Simulation summary

## CCHC(C)CH(C)O* → CCHC(C)CHC* + O* on Ru(10-11)
rev-vdW-DF2 results
remark: not checked against measurements
ΔE of reaction with adsorbates at infinite separation: -1.68 eV

## reaction MoCp(CO)2(NO)* → Mo(CO)2(NO)* + (Cp)* on Mo(110)
RPBE//rev-vdW-DF2 results
remark: this method puts whole depositions too far uphill
ΔE of reaction with adsorbates at infinite separation: 0.49 eV